First-principles data

Within r²SCAN, O-site N (N_O) in rutile tin dioxide (space group #136) (remark: this charge state isn't settled) is found to have a r_min(N–O), charge state q = +5 of 1.24 Å and a N dopant offset from the lattice site at q = +5 of 1.17 Å.

Interstitial N in WO3 (space group P21/c) was studied in r²SCAN, where its r_min(N–O), charge state q = +5 equals 1.24 Å.